Computed values

amorphous multicomponent oxide with In, Ga and Zn cations in a mole ratio of 1:1:2, O atom (neighbours Ga at 1.92 Å (which has 4 O), Ga at 1.99 Å (4 O), In at 2.10 Å (5 O), Zn at 2.32 Å (4 O); 3.8 Å from the defect) at an O vacancy (charge +2; the missing O was bonded to 2 Ga and 1 Zn; nearest metals Zn at 1.9 Å, Ga at 2.2 Å, Zn at 2.5 Å, Zn at 2.6 Å and Ga at 2.9 Å) by r²SCAN (remark: such values missed their lab check; a learned potential made the glass; includes a lasting rearrangement of the glass) => nuclear quadrupole coupling constant C_Q of ¹⁷O 2.85 MHz, EFG asymmetry parameter η 0.36
a-InGaZnO₄ (cooling rate 270 K/ps), O atom (bonded to 3 In; 3.22 Å from the defect) at an O vacancy holding one H (charge +1; as H on metal; the missing O was bonded to 1 In and 3 Zn; nearest metals Zn at 1.9 Å, Zn at 2.3 Å, In at 2.6 Å, Zn at 2.9 Å and Ga at 3.2 Å) by LAK on r2SCAN geometries (remark: such values missed their lab check; a learned potential made the glass; includes a lasting rearrangement of the glass) => nuclear quadrupole coupling constant C_Q of ¹⁷O 5.04 MHz
amorphous In-Ga-Zn oxide (In:Ga:Zn = 2:2:1), O atom (bonded to 2 In and 1 Ga at 1.89 to 2.09 Å), defect-free, quenched sample 6 by LAK on r2SCAN geometries (remark: such values missed their lab check; a learned potential made the glass) => nuclear quadrupole coupling constant C_Q of ¹⁷O 4.41 MHz
amorphous In-Ga-Zn oxide (In:Ga:Zn = 4:1:1), O atom (bonded to 2 In and 1 Ga; 2.61 Å from the defect) at an O vacancy holding two H (charge 0; as two H on metals; the missing O was bonded to 3 In and 1 Ga; nearest metals In at 2.2 Å, In at 2.2 Å, In at 2.2 Å, Ga at 2.3 Å and In at 3.1 Å) by r²SCAN (remark: such values missed their lab check; a learned potential made the glass) => nuclear quadrupole coupling constant C_Q of ¹⁷O 4.83 MHz, EFG asymmetry parameter η 0.43